DFT results

A surface Hf atom (bonded to 6 O, and to Br of the adsorbate; 1.7 Å below the adsorbate-free surface's top heavy atom; one of 2 alike) beside the adsorbed product of the step O-H* + HfBr4 → O-HfBr3* + HBr on hydroxylated m-HfO2(-111) with terminal and bridging OH coverages of 2.3 and 2.3 nm⁻² (adsorption density 0.76 nm⁻²) was studied in r2SCAN+rVV10 (remark: the product may have lower forms), where its shortest Hf–O bond equals 1.99 Å, its maximum Hf–O bond length equals 2.26 Å and its Hf–Br(ads) bond length equals 2.87 Å.